DFT results

compound	space group	theory	remark	enthalpy of mixing ΔH_mix from the Cm end members HfZr2Se2Te4 and HfZr2S2Te4 [meV per atom]
HfZr2SeSTe4	Cm	MACE-MPA-0 (machine-learned potential)	doubtful: it includes the strain energy of another functional's geometry	2.590